Zr3GeO8 (I-42m), Pb substituting for Ge, 1 in 4; GW (G0W0 from PBEsol); calculated widest gap near the Fermi level: 4.167 eV; calculated gap between filled and empty levels: 4.167 eV
V$_4$Fe$_5$Al (No. 123), (1 1 0) facet, 8.0 Å thick layer; PBEsol; surface energy: 2.65 J/m²